orthorhombic Ba-Ag-Pd compound BaAg2Pd (space group Cmcm) | DFT-r2SCAN | longest distance from Pd to its first shell of neighbours 3.331 Å
tetragonal Ca-Au-In compound CaAu4In2 (space group I4/mmm), -3% (100) biaxial strain | LDA+SOC | density of states within about 0.2 eV of the Fermi level 0.311 states/eV per atom
monoclinic Mg2ZnGeO4 (space group C2/m) | DFT-PBEsol | volume 10.4 Å³ per atom
tetragonal Mg-Gd-Li compound Mg2GdLi (space group I4/mmm), lattice parameters set to Mg2GdAg values | HSEsol | density of states within about 0.4 eV of the Fermi level 0.510 states/eV per atom | largest spin moment on one atom 7.492 μB
orthorhombic Zr-Ti-Co-Cu compound Zr2TiCo3Cu6 (space group Fmmm), +1.6% (001) biaxial strain | DFT-r2SCAN | lattice constant a 5.096 Å | lattice constant b 8.352 Å | lattice constant c 14.84 Å | density 8.290 g/cm³ | mean distance to the nearest neighbour 2.433 Å | shortest distance from Ti to its first shell of neighbours 2.375 Å
trigonal Nb2C (niobium subcarbide) (space group P-3m1) | rev-vdW-DF2 | density of states within about 0.2 eV of the Fermi level 0.457 states/eV per atom
hexagonal RuB (ruthenium monoboride) (space group P-6m2) | DFT (LDA) | density of states within about 0.2 eV of the Fermi level 0.265 states/eV per atom | mean Fermi velocity 6.823 10⁵ m/s
In2AlSe4 (space group I-4) | r²SCAN+D3(BJ) | density of states within about 0.2 eV of the Fermi level 0.331 states/eV per atom
tetragonal Ce-Y-Li-In compound CeYLi4In2 (space group P4/mmm), lattice parameters set to CeYAg4In2 values | DFT-PBEsol (remark: doubtful) | density of states within about 0.2 eV of the Fermi level 1.354 states/eV per atom | largest spin moment on one atom 0.871 μB
monoclinic Co-Cu-Al compound CoCu2Al4 (space group C2/m) | DFT (LDA) | density of states within about 0.2 eV of the Fermi level 0.478 states/eV per atom
L12 TaCo3, shear strain of +0.75% between the [001] and [110] directions | PET-OMat-S (machine-learned potential) | energy relative to the unstrained cell 0.356 meV/atom | shear stress 1.253 GPa
AmOCl (space group P4/nmm), +1.5% uniaxial strain along [110] | DFT-PBEsol | lattice constant a 3.975 Å | lattice constant c 6.620 Å | density 9.353 g/cm³ | mean distance to the nearest neighbour 2.536 Å | shortest distance from O to its first shell of neighbours 2.300 Å | longest distance from O to its first shell of neighbours 2.300 Å [experiment: unstrained AmOCl (P4/nmm): a = 4 Å, density 8.95 g/cm³ (X-ray diffraction)]
tetragonal Mn-Ir-Al compound MnIr4Al5 (space group P4/mmm) | SevenNet-0 (machine-learned potential) | bulk modulus 152 GPa
C20H8Se2 (space group P21/c) | RS-DDH | computed smallest direct gap 3.241 eV
Ti4SnSiC2 (space group P-6m2) | v2-sregTM | density of states within about 0.2 eV of the Fermi level 0.408 states/eV per atom
orthorhombic TiCl2 (titanium(II) chloride) (space group Fmm2), +1% (010) biaxial strain | HSE06+D3 | longest distance from Ti to its first shell of neighbours 2.443 Å | strain normal to the (010) plane -0.406 %